DFT results

Formula & Space group & System & Method & Volume [Å³/atom] \\
\hline
AuZr & P4/nmm & - & MACE-MPA-0 (machine-learned potential) & 19.9 \\
InSr3O & Pm-3m & - & LAK & 29.2 \\
RhCoTa & C2/m & (001)-plane biaxial strain: -1% & hybrid DFT (HSE06) & 13.5 \\
Y4SbS3 & Cmmm & - & HISS & 23.0 \\